First-principles data

polar o-ZrO2 co-doped with cation-site Sc (3.12%) and anion-site Cl (1.56%) (zero external stress, random alloy modelled by one Zr31ScO63Cl SQS) was studied in r2SCAN+rVV10 (remark: not checked against measurements), where its B_H equals 202 GPa and its shear modulus G (VRH) equals 106 GPa.

V-substituted orthorhombic Pca2_1 HfO2 (V on 12.5% of cation sites) compensated by vacancies on 3.12% of cation sites (zero external stress, random alloy modelled by one Hf27V4O64 SQS) was studied in DFT (r2SCAN) (remark: not checked against measurements), where its B_H equals 157 GPa and its shear modulus G (VRH) equals 80 GPa.

polar o-HfO2 co-doped with cation-site Al (12.5%) and anion-site F (6.25%) (zero external stress, random alloy modelled by one Hf28Al4O60F4 SQS) was studied in r2SCAN+rVV10 (remark: not checked against measurements; a more distorted form of the stress-free polar phase is lower; uncertain, as one strain is very soft), where its B_H equals 178 GPa and its shear modulus G (VRH) equals 96 GPa.

Within r2SCAN+rVV10, Gd/Ta co-substituted ZrO2 (monoclinic, P21/c) with cation fractions of 3.12% and 3.12%, respectively (zero external stress, random alloy modelled by one Zr30GdTaO64 SQS) (remark: not checked against measurements) is found to have a B_H of 164 GPa and a shear modulus G (VRH) of 92 GPa.

Within r2SCAN+rVV10, tetragonal (P42/nmc) HfO2 (stress-free) (remark: not checked against measurements) is found to have a B_H of 210 GPa and a shear modulus G (VRH) of 74 GPa.

Pca2_1 HfO2:(Al,Ce) with 12.5% Al and 6.25% Ce on the cation sublattice and 3.12% charge-compensating V_O on the O sublattice (zero external stress, random alloy modelled by one Hf26Al4Ce2O62 SQS) was studied in DFT (PBEsol) (remark: not checked against measurements; uncertain, as one strain is very soft), where its B_H equals 183 GPa and its shear modulus G (VRH) equals 68 GPa.

Within DFT-LDA, polar orthorhombic (Pca21) ZrO2 with Y on 6.25% of the cation sites, compensating vacancies on 1.56% of the O sites and uncompensated vacancies on 1.56% of the O sites (stress-free, one quasi-random Zr30Y2O62 cell) (remark: not checked against measurements) is found to have a B_H of 216 GPa and a shear modulus G (VRH) of 96 GPa.

Within r2SCAN+rVV10, tetragonal (P42/nmc) HfO2:In with In at a cation-site fraction of 18.8% and compensating V_O at an O-site fraction of 4.69% (zero external stress, random alloy modelled by one Hf26In6O61 SQS) (remark: not checked against measurements; the tetragonal cell is distorted, and is tetragonal only on average) is found to have a B_H of 225 GPa and a shear modulus G (VRH) of 89 GPa.

Within hybrid DFT (HSE06), Sn-doped polar orthorhombic (Pca2_1) Hf0.5Zr0.5O2 with Sn on 6.25% of the cation sites and uncompensated vacancies on 1.56% of the O sites (zero external stress, random alloy modelled by one Hf15Zr15Sn2O63 SQS) (remark: not checked against measurements) is found to have a B_H of 186 GPa and a shear modulus G (VRH) of 103 GPa.

Within hybrid DFT (HSE06), polar orthorhombic HfO2 (space group 29) with cation-site Ba at 3.12% and compensating O vacancies on 1.56% of the O sublattice (zero external stress, random alloy modelled by one Hf31BaO63 SQS) (remark: not checked against measurements) is found to have a B_H of 203 GPa and a shear modulus G (VRH) of 109 GPa.

W-substituted orthorhombic Pca2_1 Hf0.5Zr0.5O2 (W on 6.25% of cation sites) compensated by vacancies on 3.12% of cation sites (zero external stress, random alloy modelled by one Zr15Hf14W2O64 SQS) was studied in r2SCAN+rVV10 (remark: not checked against measurements), where its B_H equals 186 GPa and its shear modulus G (VRH) equals 102 GPa.

polar orthorhombic ZrO2 (space group 29) with cation-site Cr at 12.5% and compensating O vacancies on 3.12% of the O sublattice (zero external stress, random alloy modelled by one Zr28Cr4O62 SQS) was studied in hybrid DFT (HSE06) (remark: not checked against measurements), where its B_H equals 198 GPa and its shear modulus G (VRH) equals 89 GPa.

polar orthorhombic ZrO2 (space group 29) with cation-site Be at 9.38% and compensating O vacancies on 4.69% of the O sublattice (zero external stress, random alloy modelled by one Zr29Be3O61 SQS) was studied in r2SCAN+rVV10 (remark: not checked against measurements; a more distorted form of the stress-free polar phase is lower), where its B_H equals 194 GPa and its shear modulus G (VRH) equals 84 GPa.

Within r2SCAN+rVV10, polar orthorhombic Hf0.5Zr0.5O2 (space group 29) with cation-site Sb at 6.25% and compensating O vacancies on 1.56% of the O sublattice (zero external stress, random alloy modelled by one Hf15Zr15Sb2O63 SQS) (remark: not checked against measurements) is found to have a B_H of 202 GPa and a shear modulus G (VRH) of 105 GPa.

Within hybrid DFT (HSE06), polar orthorhombic ZrO2 (space group 29) with cation-site Yb at 18.8% and compensating O vacancies on 4.69% of the O sublattice (zero external stress, random alloy modelled by one Zr26Yb6O61 SQS) (remark: not checked against measurements; the polar phase is strongly distorted) is found to have a B_H of 188 GPa and a shear modulus G (VRH) of 83 GPa.

cation-codoped polar orthorhombic ZrO2 containing Ba (3.12% of cation sites) and Ta (6.25% of cation sites) (zero external stress, random alloy modelled by one Zr29Ta2BaO64 SQS) was studied in r2SCAN+rVV10 (remark: not checked against measurements), where its B_H equals 196 GPa and its shear modulus G (VRH) equals 102 GPa.

polar orthorhombic (Pca21) ZrO2 with Gd on 6.25% of the cation sites, Ge on 3.12% of the cation sites and compensating vacancies on 1.56% of the O sites (stress-free, one quasi-random Zr29Gd2GeO63 cell) was studied in hybrid DFT (HSE06) (remark: not checked against measurements), where its B_H equals 194 GPa and its shear modulus G (VRH) equals 88 GPa.

polar orthorhombic Hf0.5Zr0.5O2 (space group 29) with cation-site Lu at 6.25% and compensating O vacancies on 1.56% of the O sublattice (zero external stress, random alloy modelled by one Hf15Zr15Lu2O63 SQS) was studied in hybrid DFT (HSE06) (remark: not checked against measurements), where its B_H equals 210 GPa and its shear modulus G (VRH) equals 105 GPa.

Within DFT (PBEsol), cation-codoped polar orthorhombic Hf0.5Zr0.5O2 containing Ge (6.25% of cation sites) and Ti (6.25% of cation sites) (zero external stress, random alloy modelled by one Hf14Zr14Ge2Ti2O64 SQS) (remark: not checked against measurements; uncertain, as one strain is very soft) is found to have a B_H of 178 GPa and a shear modulus G (VRH) of 90 GPa.

Within r2SCAN+rVV10, Pca2_1 Hf0.5Zr0.5O2:(La,Ce) with 6.25% La and 3.12% Ce on the cation sublattice and 1.56% charge-compensating V_O on the O sublattice (zero external stress, random alloy modelled by one Zr15Hf14La2CeO63 SQS) (remark: not checked against measurements) is found to have a B_H of 205 GPa and a shear modulus G (VRH) of 99 GPa.

polar orthorhombic (Pca21) Hf0.5Zr0.5O2 with S on 3.12% of the anion sites (zero external stress, random alloy modelled by one Hf16Zr16O62S2 SQS) was studied in r2SCAN+rVV10 (remark: not checked against measurements), where its B_H equals 211 GPa and its shear modulus G (VRH) equals 106 GPa.

Within DFT (PBEsol), cation-codoped polar orthorhombic Hf0.5Zr0.5O2 containing Sc (3.12% of cation sites) and Ta (3.12% of cation sites) (zero external stress, random alloy modelled by one Hf15Zr15ScTaO64 SQS) (remark: not checked against measurements) is found to have a B_H of 212 GPa and a shear modulus G (VRH) of 108 GPa.

polar orthorhombic ZrO2 (space group 29) with cation-site Y at 6.25% and compensating O vacancies on 1.56% of the O sublattice (zero external stress, random alloy modelled by one Zr30Y2O63 SQS) was studied in hybrid DFT (HSE06) (remark: not checked against measurements), where its B_H equals 203 GPa and its shear modulus G (VRH) equals 99 GPa.

ZrO2 in its polar orthorhombic Pca2₁ form with Ce replacing 12.5% of the cations, the dopants placed on neighbouring sites (Zr28Ce4O64 cell at its equilibrium lattice parameters) was studied in DFT (PBEsol) (remark: not checked against measurements), where its B_H equals 205 GPa and its shear modulus G (VRH) equals 94 GPa.

Sn-doped polar orthorhombic (Pca2_1) HfO2 with Sn on 3.12% of the cation sites and uncompensated vacancies on 1.56% of the O sites (zero external stress, random alloy modelled by one Hf31SnO63 SQS) was studied in DFT (r2SCAN) (remark: not checked against measurements), where its B_H equals 207 GPa and its shear modulus G (VRH) equals 111 GPa.

Pca2_1 HfO2:(Y,Si) with 12.5% Y and 6.25% Si on the cation sublattice and 3.12% charge-compensating V_O on the O sublattice (zero external stress, random alloy modelled by one Hf26Y4Si2O62 SQS) was studied in DFT (PBEsol) (remark: not checked against measurements; the polar phase is strongly distorted), where its B_H equals 151 GPa and its shear modulus G (VRH) equals 78 GPa.

cation-codoped polar orthorhombic ZrO2 containing Al (12.5% of cation sites) and Nb (12.5% of cation sites) (zero external stress, random alloy modelled by one Zr24Al4Nb4O64 SQS) was studied in r2SCAN+rVV10 (remark: not checked against measurements; uncertain, as one strain is very soft), where its B_H equals 159 GPa and its shear modulus G (VRH) equals 79 GPa.

cation-codoped polar orthorhombic ZrO2 containing Y (3.12% of cation sites) and V (3.12% of cation sites) (zero external stress, random alloy modelled by one Zr30YVO64 SQS) was studied in DFT (r2SCAN) (remark: not checked against measurements), where its B_H equals 186 GPa and its shear modulus G (VRH) equals 95 GPa.

Sn-doped monoclinic ZrO2 (P21/c) with 3.12% of cation sites doped and uncompensated O vacancies on 1.56% of O sites (zero external stress, random alloy modelled by one Zr31SnO63 SQS) was studied in r2SCAN+rVV10 (remark: not checked against measurements), where its B_H equals 155 GPa and its shear modulus G (VRH) equals 89 GPa.

Within r2SCAN+rVV10, polar orthorhombic (Pca21) Hf0.5Zr0.5O2 with La on 6.25% of the cation sites and F on 3.12% of the anion sites (stress-free, one quasi-random Hf15Zr15La2O62F2 cell) (remark: not checked against measurements) is found to have a B_H of 208 GPa and a shear modulus G (VRH) of 103 GPa.

Within r2SCAN+rVV10, indium and niobium co-doped tetragonal-phase HfO2 (P42/nmc), at 3.12% and 3.12% of cation sites, respectively (zero external stress, random alloy modelled by one Hf30InNbO64 SQS) (remark: not checked against measurements) is found to have a B_H of 157 GPa and a shear modulus G (VRH) of 44 GPa.

Within DFT-LDA, polar orthorhombic (Pca21) ZrO2 with Gd on 3.12% of the cation sites and Nb on 3.12% of the cation sites (stress-free, one quasi-random Zr30GdNbO64 cell) (remark: not checked against measurements) is found to have a B_H of 220 GPa and a shear modulus G (VRH) of 108 GPa.